Computed values

| crystal | symmetry | functional | remark | heat of formation [eV/atom] |
|---|---|---|---|---|
| Hf2 Mg1 O5 | #63 | MACE-MPA-0+D3(BJ) (machine-learned potential) | - | -3.5 |
| O3 Sc4 Se3 | #155 | SevenNet-l3i5 (machine-learned potential) | - | -2.3 |
| Ge1 O4 Si1 | #20 | LDA | doubtful: it includes the strain energy of another functional's geometry | -2.4 |
| YScInN3 | Imm2 | PBEsol | - | -1.2 |